TaN (42-63) twin boundary (WC type) by r2SCAN + Landauer transport (remark: this method missed its lab check on pure metals' clean boundaries; a lower structure may exist; sensitive to the cell, as the crystal has few channels) -> specific resistance (resistance × area) 142 fΩ m², R̄ 82.4 %, G/A (Landauer) 0.005808 ×10¹⁵ S/m²
Σ51 (551)[1-10] symmetric tilt grain boundary in rock-salt HfN by PBEsol with spin–orbit coupling + Landauer transport (remark: the same calculation in r2SCAN missed its lab check on pure metals' clean boundaries; a lower structure may exist) -> specific resistance (resistance × area) 0.831 fΩ m², R̄ 48.5 %, G/A (Landauer) 0.5832 ×10¹⁵ S/m²
asymmetric 48.9° grain boundary (1 -4 0)/(-10 -2 7) (Σ51) in fluorite PtAl2 by PBEsol + Landauer transport (remark: the same calculation in r2SCAN missed its lab check on pure metals' clean boundaries) -> specific resistance (resistance × area) 0.973 fΩ m², average electron reflection coefficient, incident from the (1 -4 0) grain 47.7 %, average electron reflection coefficient, incident from the (-10 -2 7) grain 46.6 %, G/A (Landauer) 0.4848 ×10¹⁵ S/m²
the N-terminated rock-salt TaN(111) / bcc Mo(110) junction, listed from the bottom up, matched at 5:6 surface cells, strained by up to 0.7%, each crystal's close-packed rows turned from the last one's by 19° by PBEsol with spin–orbit coupling + Landauer transport (remark: the same calculation in r2SCAN missed its lab check on sharp joins of pure metals; an idealized interface; a form of nearly equal energy has another resistance; a layer is distorted or partly rebuilt) -> specific resistance (resistance × area) 2.16 fΩ m², G/A (Landauer) 0.3452 ×10¹⁵ S/m²
the Σ97 (5 5 12)[1-10] symmetric tilt grain boundary in bcc Ta by PBEsol with spin–orbit coupling + Landauer transport (remark: the same calculation in r2SCAN missed its lab check; may depend on the cell's size) -> specific resistance (resistance × area) 0.624 fΩ m², R̄ 52.5 %, G/A (Landauer) 0.8410 ×10¹⁵ S/m²